TaWV2S8 [Pmm2], (010)-plane biaxial strain: +2.4%, cell clamped out of plane
functional: HSE06+D3(BJ)
density of states N(E) averaged over approximately EF ± 0.4 eV: 0.107 states/eV per atom
spin polarisation near the Fermi level: -3.31 %
largest atomic spin magnetic moment: 1.450 μ_B
E(ε) − E(0): 16.01 meV atom⁻¹
average in-plane stress (σxx + σyy)/2 (tensile > 0): 5.956 GPa

Ba2AsCl [P4/mmm]
functional: MS0
ΔEf: -1.81 eV/atom